First-principles data

- Cs3Na2TaO5 [C2/c]: DFT-HSE06 theoretical band gap 4.19 eV